Calculated properties

## LuN3W (Ama2)
r2SCAN results
remark: without LO-TO splitting
highest optical phonon frequency at Γ: 949 cm⁻¹

## Al7As4Sb3 (R3m)
SevenNet-0 (machine-learned potential) results
remark: without LO-TO splitting
highest optical phonon frequency at Γ: 322 cm⁻¹